Computed values

CoNiSn3 in P-3m1 was studied in r²SCAN, where its computed energy gap equals 0.00 eV.

Within r²SCAN, the (331) surface of cubic Laves phase PrPt2 is found to have a surface energy σ of 1.47 J/m^2.